Simulation summary

r²SCAN+rVV10 predicts that CeBr2Cl6 (space group C2/c) has a nearest neighbours (Br–Cl) of 2.39 Å and a nearest neighbours (Ce–Cl) of 2.49 Å.
r²SCAN+rVV10 gives cesium silver copper iodide (CsAgCu2I4) (space group I222) a nearest neighbours (Cu–I) of 2.44 Å, a nearest neighbours (Ag–I) of 2.85 Å and a nearest neighbours (Cs–I) of 3.81 Å.
DFT (r2SCAN) gives Sr2Pt4Si2As (space group I-4m2) a nearest neighbours (Pt–Si) of 2.32 Å, a nearest neighbours (Pt–As) of 2.47 Å and a nearest neighbours (Sr–Pt) of 3.18 Å.
DFT (r2SCAN) predicts that La2Zn3Ge (space group Pmm2) has a nearest neighbours (Zn–Zn) of 2.48 Å, a nearest neighbours (Zn–Ge) of 2.54 Å, a nearest neighbours (La–Ge) of 3.24 Å and a nearest neighbours (La–Zn) of 3.25 Å.
DFT (r2SCAN) predicts that iron platinum antimonide (FePt3Sb8) (space group P2/m) has a nearest neighbours (Fe–Sb) of 2.53 Å and a nearest neighbours (Pt–Sb) of 2.65 Å.
DFT (r2SCAN) predicts that intermetallic Ba2MgIn2 (space group C2/m) has a nearest neighbours (In–In) of 2.87 Å, a nearest neighbours (Mg–In) of 3.02 Å, a nearest neighbours (Ba–Mg) of 3.58 Å and a nearest neighbours (Ba–In) of 3.64 Å.
DFT (r2SCAN) predicts that Co4Zn3 (space group I4/mmm) has a nearest neighbours (Co–Co) of 2.39 Å and a nearest neighbours (Co–Zn) of 2.56 Å.
DFT (r2SCAN) gives K2Ru(SO4)2·6H2O (space group P2_1/c) a nearest neighbours (H–O) of 0.98 Å, a nearest neighbours (S–O) of 1.48 Å, a nearest neighbours (Ru–O) of 2.11 Å and a nearest neighbours (K–O) of 2.71 Å.
r²SCAN+rVV10 gives C16H14FeN6S4 (space group P-1) a nearest neighbours (N–H) of 1.03 Å, a nearest neighbours (C–H) of 1.08 Å, a nearest neighbours (C–N) of 1.17 Å, a nearest neighbours (C–C) of 1.38 Å, a nearest neighbours (C–S) of 1.61 Å and a nearest neighbours (Fe–N) of 2.08 Å.
DFT (r2SCAN) predicts that Y3RhIn5 (space group P-62m) has a nearest neighbours (Rh–In) of 2.86 Å, a nearest neighbours (In–In) of 2.90 Å and a nearest neighbours (Y–Rh) of 2.93 Å.
DFT (r2SCAN) predicts that strontium zinc rhenium oxide (Sr2ZnReO6) (space group I4/m) has a nearest neighbours (Re–O) of 1.90 Å, a nearest neighbours (Zn–O) of 2.07 Å and a nearest neighbours (Sr–O) of 2.60 Å.
DFT (r2SCAN) predicts that AcPdGa (space group P-6m2) has a nearest neighbours (Pd–Ga) of 2.60 Å and a nearest neighbours (Ac–Ga) of 3.36 Å.
DFT (r2SCAN) predicts that Ca2(SO3)2·H2O (space group Pbcn) has a nearest neighbours (H–O) of 0.98 Å, a nearest neighbours (S–O) of 1.52 Å and a nearest neighbours (Ca–O) of 2.30 Å.
DFT (r2SCAN) gives calcium manganese phosphide (CaMn2P2) (space group I4/mmm) a nearest neighbours (Mn–P) of 2.40 Å and a nearest neighbours (Ca–P) of 3.19 Å.
DFT (r2SCAN) gives strontium palladium zinc antimonide (SrPdZnSb2) (space group P4/nmm) a nearest neighbours (Pd–Sb) of 2.67 Å, a nearest neighbours (Zn–Sb) of 2.76 Å and a nearest neighbours (Sr–Pd) of 3.51 Å.
DFT (r2SCAN) gives LuBiO3 (space group R-3) a nearest neighbours (Lu–O) of 2.19 Å and a nearest neighbours (Bi–O) of 2.26 Å.
DFT (r2SCAN) predicts that RbOsF8 (space group P4/nmm) has a nearest neighbours (Os–F) of 1.89 Å and a nearest neighbours (Rb–F) of 3.00 Å.
r²SCAN+rVV10 predicts that calcium cerium selenide (CaCe2Se4) (space group I-42d) has a nearest neighbours (Ca–Se) of 2.97 Å and a nearest neighbours (Ce–Se) of 2.99 Å.
DFT (r2SCAN) gives PdCu2Au2Zn2 (space group C2/m) a nearest neighbours (Cu–Zn) of 2.63 Å, a nearest neighbours (Pd–Zn) of 2.67 Å and a nearest neighbours (Au–Zn) of 2.69 Å.
r²SCAN+rVV10 predicts that cesium mercury iodide (Cs2HgI) (space group Cmcm) has a nearest neighbours (Hg–Hg) of 3.04 Å and a nearest neighbours (Cs–I) of 3.78 Å.
DFT (r2SCAN) gives Sc2RuP (space group Amm2) a nearest neighbours (Ru–P) of 2.43 Å, a nearest neighbours (Sc–P) of 2.73 Å and a nearest neighbours (Sc–Ru) of 2.73 Å.
DFT (r2SCAN) gives LaScIr4 (space group F-43m) a nearest neighbours (Ir–Ir) of 2.66 Å, a nearest neighbours (La–Ir) of 3.13 Å and a nearest neighbours (Sc–Ir) of 3.13 Å.
r²SCAN+rVV10 predicts that C18H13Br2Cl (space group C2) has a nearest neighbours (C–H) of 1.08 Å, a nearest neighbours (C–C) of 1.36 Å, a nearest neighbours (C–Cl) of 1.74 Å and a nearest neighbours (C–Br) of 1.99 Å.
DFT (r2SCAN) predicts that yttrium manganese gallium germanide (Y3MnGa3Ge2) (space group P-62m) has a nearest neighbours (Mn–Ga) of 2.66 Å, a nearest neighbours (Ga–Ge) of 2.75 Å and a nearest neighbours (Y–Mn) of 2.90 Å.